When CsZnBr3 [C2/m] is calculated with DFT-HSE06, the calculated band gap is 5.06 eV.